Simulation summary

ReTi/a-HfO2 interface by r²SCAN (remark: a learned potential made the glass; this method failed a lab check: effective work function on HfO₂) => gate electrode EWF 3.668 eV